Simulation summary

HSE06+D3 gives Rb₂YInCl₆ (P2₁/c, #14) a volume of 31.9 Å³/atom.
an optimally tuned hybrid (PBE-based, with a spin-orbit correction) predicts that PbLaAlS₄ (P2₁, #4) has a calculated excess of the least direct gap over the band gap, by the optimally tuned hybrid of 0.14 eV.
r2SCAN+rVV10 predicts that Zr₂Si₃Te (Cmcm, #63) has an energy of formation of -0.80 eV/atom.
r²SCAN gives LiAl(SO4)2 (C2/m) (window: 50 130) a strongest infrared line between 50 and 130 cm⁻¹ of 110 cm⁻¹, a strength of the strongest infrared line between 50 and 130 cm⁻¹ of 340 km/mol per formula unit, a strength per volume of all the infrared lines between 50 and 130 cm⁻¹ of 4.31 km/mol per Å³, a share of the strongest infrared line between 50 and 130 cm⁻¹ in the strength of all of 4 % and a highest vibration at Γ, without the longitudinal shift of 1327 cm⁻¹.
r2SCAN, averaged at 300 K predicts that Zn₃BeS₄ (Pmm2, #25) has a mean hole mass of 0.67 mₑ.
r²SCAN gives LiScZn₂Si₂ (P3̄m1, #164) an energy of formation of -0.39 eV/atom.
GGA-PBEsol gives LiMg3In2 (P-62m) a phonon-limited resistivity at 300 K along the best direction of 12.71 μΩ cm, a ratio of the highest to the lowest resistivity by direction of 1.30, a phonon-limited resistivity at 77 K by Ziman's formula of 2.95 μΩ cm, a rise of the phonon-limited resistivity with temperature at 300 K of 0.35 % per K, a Drude lifetime of the electrons at 300 K of 9.1 fs and a plasma energy in PBEsol of 5.99 eV.
a calculation of masses (PBEsol's bands fitted to HSE06's, without spin-orbit coupling) gives TlI-type stannous sulfide an assured density-of-states mass of the electrons in HSE06 of 0.37 mₑ.
HSE gives Li2CuAlSb2 (P-4m2) an energy of formation of -0.42 eV/atom.
r²SCAN gives KY₃Zn₄Te₂ (R3m, #160) a volume of 26.4 Å³/atom.
r2SCAN+rVV10 predicts that RbOCN (rubidium cyanate) (Cm, #8) has a shear modulus of 10.6 GPa and a Young's modulus of 26.9 GPa.
r²SCAN gives Ti₂Cu₂In (P4/mbm, #127) a calculated band gap of 0.00 eV.